{"compound": "the gas-phase dissociative electron attachment e⁻ + SbCl2(OtBu) → SbCl(OtBu) + Cl⁻", "method": "ωB97M-V//ωB97X-D3(BJ)", "remark": "not checked against measurements", "thermochemical threshold Eth(0 K) [eV]": -0.09}
{"compound": "gas-phase dissociative electron attachment e⁻ + NbCl5(NHMe2) → NbCl5⁻ + HNMe2", "method": "ωB97M-V//ωB97X-D3(BJ)", "remark": "not checked against measurements", "thermochemical threshold Eth(0 K) [eV]": -2.19}